{"formula": "CF₄_ads on rhodium (211)", "xc": "rev-vdW-DF2", "maximum F–C bond distance in the adsorbate [angstrom]": 1.34}